Li2MgHgF8 (space group Cmmm)
functional: r²SCAN
calculated band gap: 0.40 eV

hexagonal cadmium bromide (space group P6<sub>3</sub>mc)
functional: HSE06
calculated band gap: 4.06 eV
expt.: CdBr2 (R-3m): band gap 4.5 eV